First-principles data

## a single Cu adatom on one layer of pseudomorphic Ag on Ru(0001)
transition-state theory on RPBE with r2SCAN+rVV10's prefactor results
remark: not checked against measurements; the added element's arrangement is assumed; only a scale, as the barrier is under 3 kT
k_hop per path along the easiest direction (T = 25 °C): 5.9e+11 s⁻¹
k_hop per path along the easiest direction (T = 100 °C): 7.5e+11 s⁻¹
k_hop per path along the easiest direction (T = 250 °C): 9.7e+11 s⁻¹
k_hop per path along the easiest direction (T = 400 °C): 1.1e+12 s⁻¹

## free pair of neutral copper and lanthanum atoms, lowest state found, referenced to the free atoms
scalar-relativistic LDA results
remark: not checked against measurements
interatomic potential energy U(r) at r = 2.2 Å: -2.528 eV